Bi2SeS2 (R-3m) by HSE06+D3 -> average volume per atom 26 Å3/atom
GaNbV2O8 (Cm) by HSE06 -> theoretical electronic band gap 2.5 eV
CaAg2Te2 (P-3m1) by HSE06 with spin-orbit coupling where it matters, at 300 K -> hole density-of-states effective mass (HSE06) 0.35 m0
Bi2Sn2S5 (P-3m1) by HSE06 -> theoretical electronic band gap 0.7 eV
Mg3ZnTe4 (P-43m), (110) slab by r2SCAN+rVV10 -> γ_surf 0.5 J/m²
Sr2Ca4N3Cl3 (P-3m1) by r²SCAN -> bulk modulus 60 GPa
Na3Sr3GaP4 (P63mc) by r²SCAN -> formation energy -1.0 eV per atom
Ba3BiN (P63/mmc), (10-11) surface by r²SCAN (remark: may be polar) -> γ_surf 0.5 J/m²